| compound | system | functional | remark | distance of closest approach (at 30 eV) [Å] | distance of closest approach (at 100 eV) [Å] | distance of closest approach (at 300 eV) [Å] |
|---|---|---|---|---|---|---|
| pair of neutral Ni and Sn atoms in vacuum | lowest state identified, atoms colliding head-on, vs. initial relative kinetic energy | scalar-relativistic MP2 | not checked against measurements | 1.339 | 1.096 | 0.859 |